Q: What does PBE give for a neutral bismuth self-interstitial (Bi_i) in trigonal Mg3SbBi [P3m1] (-0.8% biaxial (0001) strain, 45-atom supercell, elemental reference states) (remark: doubtful: it includes the strain energy of another functional's geometry)?
A: The defect formation energy is 2.07 eV.

Task: estimate the PBEsol result for a neutral vacant gallium site (Vac_Ga) (site 4 of 4) in monoclinic ordered Na0.5Li0.5Ga4 [C2/m] (30-atom supercell, referenced to the pure elements).
Answer: defect formation energy 0.71 eV